Simulation summary

Compound  Space group  Functional  Result
Mg2CdN2  I4/mmm, No. 139  revTPSS  DOS near EF (about ±0.2 eV) 0.218 states/eV per atom
CaNiAgSi2  I-4m2, No. 119  HSE12s  DOS near EF (about ±0.2 eV) 0.366 states/eV per atom; G_Hill 42.13 GPa; Young's modulus (Voigt–Reuss–Hill average) 110.5 GPa; second-order elastic constant C11 154.4 GPa; second-order elastic constant C12 46.92 GPa; second-order elastic constant C13 79.72 GPa